Calculated properties

hybrid DFT (HSE06) predicts that titanium substituting for silicon neighboring scandium substituting for silicon (Ti$_{Si}$–Sc$_{Si}$) in 4H-SiC (4H polytype, charge 0, spin 1/2, on the quasi-cubic site of Si and the quasi-cubic site of Si, about C1 symmetry, nucleus: Ti with 4 C at 1.93 to 2.02 Å, part of the defect, 5.13 Å from the atom with the most spin) has an integrated spin magnetization in the atom's Voronoi volume of -0.003 electrons and a d-projected spin magnetization within the atom's PAW sphere of -0.002 electrons. CCSD(T)//ωB97X-D3(BJ) predicts that the gas-phase dissociation SiMe3(nBu) → SiMe3 + nBu (remark: not checked against measurements) has a ΔE$_{diss}$(0 K) of 3.84 eV. DFT (r2SCAN) gives a Zn atom (bonded to 4 O; 3.96 Å from the defect) at interstitial H (charge -1; as a hydroxyl; nearest metals Ga at 2.5 Å, Zn at 2.6 Å, Zn at 2.7 Å, Zn at 2.8 Å and Ga at 2.8 Å) in amorphous Ga-Zn oxide (Ga:Zn = 1:2) (remark: not checked against measurements; a learned potential made the glass; metals trap two of the electrons, and in HSE06 such forms are almost never as stable as charge +1; without the cell's charged background, about 0.2 eV higher per unit of positive charge; with the core hole its sign may differ) an initial-state chemical shift of the Zn 1s binding energy from its mean in the defect-free film of -0.34 eV and a Zn 1s binding energy shift in the initial-state approximation, relative to the same atom without the defect of 0.08 eV. DFT (r2SCAN) predicts that a Cu_Si substitutional defect at the Σ5 (210)[001] symmetric tilt GB in NiSi$_2$ (fluorite) (most compressed Si substitutional site, solute coverage 1/1.30 nm⁻²) (remark: not checked against measurements) has a segregation energy E$_{seg}$ (zero: solute substituting in bulk NiSi$_2$, negative: bound) of 0.62 eV. HISS predicts that interstitial O near the interface of HfO2 on Ge(001) (0.5 Å into the Ge from interface 1, the upper (001) face of Ge against HfO2, bonded to 2 Ge at charge +2, bonded to 1 Ge + 1 Hf at charge -2, Fermi level at the VBM of Ge, against O2 molecules) (remark: one site in one model; includes a wider rearrangement of the stack; not converged with the cell's size; not checked against measurements) has an E$_f$ (q = +1) of -3.42 eV and an E$_f$ (q = 0) of -3.20 eV. ωB97M-V/SMD//B3LYP-D4 predicts that the scission of the Si-N bond of Si(NH$_2$)$_2$F-NHSiH$_3$ (a Si3N4 model cluster) by HF$_2$⁻ in aqueous solution (microsolvated by 6 extra waters, 1 mol/L etchant, associative route) (remark: this method missed its lab check; probably overstates the barrier, as another protonated group would leave first; another path, with a much lower barrier, may be taken instead; ωB97M-V's Si-N barriers are far below those from measured etch rates) has a Gibbs energy of activation at 25 °C taken as the largest increase from the reactants or any preceding minimum on or off the reaction path of 58.2 kJ mol⁻¹. r2SCAN ΔSCF on r2SCAN+rVV10 geometries predicts that a surface O atom (bonded to Si, and to Hf of the adsorbate; level with the adsorbate-free surface's top heavy atom) beside reacted Hf(NMe2)4 (turned into C8H25HfN4 (with H from the slab, on O)) on dimerized (100) face of Si$_{0.5}$Ge$_{0.5}$, each dimer carrying OH on its silicon atom and H on its germanium atom, with the OH groups zigzagging from side to side along the row (adsorbate coverage of 0.82 per nm²) (remark: its lab check passed, but had no case like this; one random arrangement of the alloy; other products may be lower) has a binding energy E$_b$ of the oxygen 1s level with respect to the vacuum level of the surface without adsorbates (calibrated to one measured line) of 534.82 eV. transition-state theory with Eckart tunneling on PBE0-D3(BJ)//ωB97X-D3(BJ) gives the ligand-exchange pathway from ReF$_6$ + SiH$_2$Cl$_2$ to ReHF$_5$ + SiHCl$_2$F in the gas phase (remark: not checked against measurements; strong spin-orbit coupling is left out) a common logarithm of the high-pressure limiting rate coefficient in cm³ molecule⁻¹ s⁻¹ at 100 °C of -25.6, a common logarithm of the high-pressure limiting rate coefficient in cm³ molecule⁻¹ s⁻¹ at 200 °C of -23.3, a common logarithm of the high-pressure limiting rate coefficient in cm³ molecule⁻¹ s⁻¹ at 300 °C of -21.8 and a common logarithm of the high-pressure limiting rate coefficient in cm³ molecule⁻¹ s⁻¹ at 400 °C of -20.7.